Simulation summary

Q: What does RPBE//rev-vdW-DF2 give for COH adsorbed on Ru(10-11) (remark: the same calculation in rev-vdW-DF2 missed its lab check)?
A: The formation energy (against CH4(g), H2O(g) and H2(g)) is 1.16 eV.

Task: estimate the one-shot HSE06 on r²SCAN+rVV10 orbitals and geometries result for a free-standing ZrO₂ slab (parent phase: monoclinic P21/c, orientation: (111), cation layers: 5) (49 Å² surface cell, 2 H₂O added to each of the top and bottom faces) (remark: the same calculation in r2SCAN+rVV10 missed its lab check).
Answer: surface energy (mean of both faces, relative to the crystal and free H2O at 0 K) 0.35 J/m² and energy change from the bare film (per H2O taken up, negative if favorable) -1.369 eV

Task: estimate the r²SCAN+rVV10 result for the band of the Si-H stretch of SiH bonded to three C (2 modes per cell) at the reacting site before the step H* + H* → H2(g) (at two neighbouring atoms of a step's edge (Si-H and Si-H); with very narrow terraces) on H-covered 4H-SiC(000-1) with bilayer steps (2.6 nm² cell).
Answer: mean length of the stretching bonds 1.496 Å and Cartesian force constant between the bond's two atoms (along the bond) 14.9 eV/Å²

Task: estimate the HSE result for an interstitial arsenic atom in α-SnO (remark: a lower state may be missing; this method missed its lab check).
Answer: highest stable charge 0.00 e and lowest stable charge -1 e